First-principles data

a-InZnO (In:Zn = 1:5), Zn atom (with a share of the trapped electrons; neighbours O at 1.97, 2.00 and 2.05 Å; nearest metal In at 2.55 Å; 1.98 Å from the defect) at an O vacancy with one H 4.0 Å away (charge -1; as H on metal; the missing O was bonded to 4 Zn; the metals nearest to the vacant site are In at 1.9 Å, Zn at 2.0 Å, Zn at 2.0 Å, Zn at 2.0 Å and In at 3.2 Å) by r2SCAN (remark: not checked against measurements; a learned potential made the glass; it may ionize in a larger cell; metals trap two of the electrons, and in HSE06 such forms are almost never as stable as charge +1; without the cell's charged background, about 0.2 eV higher per unit of positive charge; with the core hole its sign may differ) -> initial-state zinc 1s core-electron binding energy minus its mean value in the film without defects 0.59 eV, initial-state zinc 1s core-electron binding energy minus that of the same atom without the defect 0.51 eV
amorphous In-Ga-Zn oxide (In:Ga:Zn = 3:2:1), Zn atom (with a share of the trapped electrons; neighbours O at 1.97, 1.99 and 2.21 Å; nearest metal Ga at 2.34 Å; 2.04 Å from the defect) at an O vacancy (charge 0; the missing O was bonded to 1 In, 1 Ga and 2 Zn; nearest metals Ga at 1.7 Å, Zn at 2.0 Å, In at 2.4 Å, Zn at 2.5 Å and Ga at 3.2 Å) by r2SCAN (remark: not checked against measurements; a learned potential made the glass; with the core hole its sign may differ) -> initial-state zinc 1s core-electron binding energy minus its mean value in the film without defects 0.68 eV, initial-state zinc 1s core-electron binding energy minus that of the same atom without the defect 0.31 eV